{"formula": "an O vacancy near the interface of amorphous Al2O3 on monolayer MoS2", "case": "5.3 Å into the amorphous Al2O3 from interface 2, at a site bonded to 3 Al", "xc": "r²SCAN+rVV10", "remark": "one site in one model; one charge is only metastable; a nearby site is lower; a lower state of another sort isn't counted; not converged with the cell's size; a lower structure may be missing; the same calculation in HSE06 missed its lab check", "thermodynamic charge transition level ε(+2/+1) relative to the valence band maximum of monolayer MoS2 [eV]": 3.03, "thermodynamic charge transition level ε(+2/0) relative to the valence band maximum of monolayer MoS2 [eV]": 2.44}
{"formula": "Mo vacancy near the interface of amorphous HfO2 on monolayer MoS2", "case": "distance 3.0 Å from interface 1 into the MoS2 monolayer, site bonded to 6 S atoms", "xc": "HISS", "remark": "one site in one model; one charge is only metastable; includes a wider rearrangement of the stack; the carrier is trapped on other atoms nearby; not converged with the cell's size; the same calculation in HSE06 missed its lab check", "thermodynamic charge transition level ε(+4/+3) relative to the valence band maximum of monolayer MoS2 [eV]": -0.03}